DFT results

We ran GFN1-xTB (tight binding) on Si$_{3}$Ge$_{2}$Sn [P3m1] (+0.5% biaxial strain in the (0001) plane) and found that its softest optical mode frequency at q = 0 (negative if unstable) is 38.61 cm-1.
When NaGaSeTe [P4mm] is calculated with MACE-MPA-0 (machine-learned potential), the softest optical mode frequency at q = 0 (negative if unstable) is -50.50 cm-1.
When MgLiP [Pnma] is calculated with MACE-MPA-0 (machine-learned potential), the softest optical mode frequency at q = 0 (negative if unstable) is 107.4 cm-1.
When ZnNiB [Pmn2$_{1}$] is calculated with SevenNet-l3i5 (machine-learned potential), the softest optical mode frequency at q = 0 (negative if unstable) is 95.24 cm-1.
We ran SevenNet-0+D3(BJ) (machine-learned potential) on Sr$_{2}$CdTeO$_{6}$ [C2/m] and found that its softest optical mode frequency at q = 0 (negative if unstable) is 76.28 cm-1.
We ran MACE-MPA-0 (machine-learned potential) on Pb$_{2}$ZrSnSe$_{6}$ [Cm] and found that its softest optical mode frequency at q = 0 (negative if unstable) is 24.74 cm-1.
We ran PBE+D3(BJ) on HfTaSe$_{4}$ [P2/m] (+1.2% biaxial strain in the (100) plane) and found that its softest optical mode frequency at q = 0 (negative if unstable) is 74.49 cm-1.
We ran Stillinger-Weber (force field) on Cd$_{4}$Zn$_{2}$S$_{3}$Se$_{3}$ [P3m1] and found that its softest optical mode frequency at q = 0 (negative if unstable) is 38.65 cm-1.
We ran MACE-MPA-0 (machine-learned potential) on a sheet of FeSe and found that its softest optical mode frequency at q = 0 (negative if unstable) is 106.2 cm-1.
When Sc3InYN5 [R3m] is calculated with SevenNet-0 (machine-learned potential), the softest optical mode frequency at q = 0 (negative if unstable) is 81.67 cm-1.
When NaCl-type tin monophosphide (-4.5% uniaxial strain along [001], other dimensions held) is calculated with PBEsol, the softest optical mode frequency at q = 0 (negative if unstable) is 102.6 cm-1.
We ran PET-MAD-S 1.6+D3(BJ) (machine-learned potential) on KHV$_{2}$O$_{6}$ [R3] and found that its softest optical mode frequency at q = 0 (negative if unstable) is -1479 cm-1.
We ran PET-MAD-S 1.6 (machine-learned potential) on CsRbH$_{2}$ [R-3m] and found that its softest optical mode frequency at q = 0 (negative if unstable) is 51.46 cm-1.
We ran EAM (force field) on AgCuPt [P3m1] and found that its softest optical mode frequency at q = 0 (negative if unstable) is 64.37 cm-1.
We ran PBE on CsGaF$_{4}$ [I-4m2] and found that its softest optical mode frequency at q = 0 (negative if unstable) is -28.52 cm-1, its average high-frequency dielectric constant is 1.985, its zero-frequency electronic refractive index (directional average) is 1.409 and its Δn (n$_{e}$ − n$_{o}$) is -0.004.
We ran PBE on tetragonal SrC2 [I4/mmm] and found that its softest optical mode frequency at q = 0 (negative if unstable) is 183.4 cm-1.
When SnSiO$_{4}$ [I-4m2] is calculated with rigid-ion Morse (force field), the softest optical mode frequency at q = 0 (negative if unstable) is 43.39 cm-1.
When BaSrTi2O6 [Cm] (+4.5% biaxial strain in the (001) plane, other dimensions held) is calculated with PBEsol, the softest optical mode frequency at q = 0 (negative if unstable) is 64.51 cm-1, the average high-frequency dielectric constant is 5.412 and the zero-frequency electronic refractive index (directional average) is 2.326. Experimentally, Ba0.5Sr0.5TiO3 (alloy, Pm-3m) has an electronic permittivity of 5.43 (298 K, square of refractive index, film deposited at 25% OMR, refractive index squared) and a refractive index of 1.97 (film, at 800 nm).
When alpha-germanium monotelluride (+1.6% biaxial strain in the (11-20) plane, other dimensions held) is calculated with r2SCAN, the softest optical mode frequency at q = 0 (negative if unstable) is 102.7 cm-1.
When Al4AsSb3 [R3m] is calculated with PET-OMat-S+D3(BJ) (machine-learned potential), the softest optical mode frequency at q = 0 (negative if unstable) is 39.58 cm-1.
When YScN$_{2}$ [P4/mmm] (-4.5% uniaxial strain along [100]) is calculated with PBEsol, the softest optical mode frequency at q = 0 (negative if unstable) is -183.8 cm-1.
When K$_{4}$CdP$_{2}$ [R-3m] is calculated with PBEsol, the softest optical mode frequency at q = 0 (negative if unstable) is 52.40 cm-1.
When RbLaS2 [R-3m, No. 166] (+1% (0001) biaxial strain) is calculated with PET-OMat-S (machine-learned potential), the softest optical mode frequency at q = 0 (negative if unstable) is 61.74 cm-1.
We ran PBE on titanium orthosilicate [F-43m] (+1.5% biaxial strain in the (001) plane, other dimensions held) and found that its softest optical mode frequency at q = 0 (negative if unstable) is 102.6 cm-1, its average high-frequency dielectric constant is 2.624, its zero-frequency electronic refractive index (directional average) is 1.620 and its Δn (n$_{e}$ − n$_{o}$) is -0.009.
We ran PBEsol on rutile magnesium fluoride [P4$_{2}$/mnm] and found that its softest optical mode frequency at q = 0 (negative if unstable) is 83.94 cm-1 and its average high-frequency dielectric constant is 1.999. Experimentally, it has an electronic permittivity of 1.91 (rutile).
We ran PBEsol on lithium nitride [P6/mmm] (+0.5% biaxial strain in the (0001) plane) and found that its softest optical mode frequency at q = 0 (negative if unstable) is -88.05 cm-1.
We ran PBE on ScGa2AlN4 [P3m1] (at 4 GPa) and found that its softest optical mode frequency at q = 0 (negative if unstable) is 92.25 cm-1 and its average high-frequency dielectric constant is 5.880.
When Hf$_{3}$SnS$_{8}$ [P-4m2] is calculated with SevenNet-l3i5 (machine-learned potential), the softest optical mode frequency at q = 0 (negative if unstable) is -28.52 cm-1.
When a two-dimensional (2D) nanosheet of indium(I) iodide (+1% uniaxial strain in its plane, at right angles to a shortest lattice vector) is calculated with PBE, the softest optical mode frequency at q = 0 (negative if unstable) is 25.65 cm-1.
We ran PBEsol on half-Heusler LuNiBi [F-43m] and found that its softest optical mode frequency at q = 0 (negative if unstable) is 134.3 cm-1.
When SnPtS$_{2}$Se$_{2}$ [C2/m] is calculated with rVV10, the softest optical mode frequency at q = 0 (negative if unstable) is 78.36 cm-1.
When Sc$_{3}$InAl$_{2}$N$_{6}$ [Cm] (+1.5% biaxial strain in the (001) plane) is calculated with PBEsol, the softest optical mode frequency at q = 0 (negative if unstable) is 129.1 cm-1.